Calculated properties

We ran GGA-PBE on Sn2GeSi5 (space group P1) and found that its heat of formation is 0.12 eV atom⁻¹.
We ran GGA-PBEsol on a neutral Ge-site vacancy (V(Ge)) in Si2CGe (space group P-4m2) (periodic cell with 32 atoms) and found that its average DOS within approximately ±0.4 eV of the Fermi level is 0.151 states/eV per atom.
When a substitutional Al impurity at the Ge site (Al(Ge)) in Ge3As4 (space group I-43d) (1/12 substitution) is calculated with r²SCAN, the mean dopant–neighbour distance over the 4 closest atoms is 2.488 Å and the relative variation of the volume per atom is -0.080 %.
When a ScInN2(110) slab (space group P4/mmm) (9.1 Å thin film) is calculated with GGA-PBE, the CBM depth below vacuum is 3.66 eV.
When a K2NiAs2(100) slab (space group Cmcm) (6.4 Å thin film) is calculated with PET-OMat-S+D3(BJ) (machine-learned potential), the specific surface energy is 0.41 J m-2.
When the (11-20) surface of TiP (space group P63/mmc) (5.2 Å film) is calculated with GGA-PBEsol, the average DOS within approximately ±0.2 eV of the Fermi level is 0.592 states/eV per atom.
We ran GGA-PBEsol on the (11-20) surface of KCrS2 (space group R-3m) (5.4 Å film) and found that its net magnetic moment μ is 0.52 μ_B/atom.
We ran DFT-LDA on Ti4Si3Ge (space group Cmmm) and found that its lattice parameter a is 7.188 Å, its lattice parameter b is 8.399 Å and its unit-cell edge length c is 3.742 Å.
We ran GGA-PBEsol on an InGa2Al2As5(11-20) slab (space group R3m) (4.1 Å thin film) and found that its average distance from each atom to its closest neighbor is 2.428 Å, its slab thickness d between the centres of the outermost atoms is 2.876 Å and its shortest nearest-neighbor distance is 2.400 Å.
We ran GGA-PBE on Co2NiAl (space group I4/mmm) and found that its volume is 11.4 A^3/atom.
We ran GGA-PBE on a CsGaS2-mC16(001) slab (8.3 Å thin film) and found that its IP is 5.24 eV.
When Mg2Zn2S3Te (space group Amm2) is calculated with MACE-MPA-0 (machine-learned potential), the B_0 is 51 GPa.
We ran GGA-PBE on NbN (space group P-62m) and found that its calculated electronic band gap is 0.00 eV. When NbN (phase not stated) is measured, the band gap is 0 eV (a metal, no gap).
When the (010) surface of Cd4S3Se (space group Cm) (6.4 Å film) is calculated with GGA-PBE, the specific surface energy is 0.32 J m-2.
When Bi2InSb3Te9 (space group Cm) is calculated with PBE+D3(BJ), the heat of formation is -0.18 eV atom⁻¹.
We ran rev-vdW-DF2 on a two-dimensional crystal of Sc2Se2Te (space group R-3m) (1-layer slab) (remark: doubtful: it includes the strain energy of another functional's geometry) and found that its heat of formation is -1.45 eV atom⁻¹.